DFT results

* Ru(PF$_3$)$_5$(a) → Ru(PF$_3$)$_4$(a) + PF$_3$(a) on oxygen-precovered ruthenium (0001) at 5.0 O nm⁻², 1.59 nm² of surface per periodic cell: r2SCAN+rVV10//rev-vdW-DF2 (remark: the same calculation in rev-vdW-DF2 missed its lab check on clean surfaces' barriers; the barrier may be too high, as the path starts above the reactants' lowest state; further bonds break past the saddle) E$_a$ from the adsorbed reactant 1.44 eV, transition-state energy relative to the gas-phase reactant 0.46 eV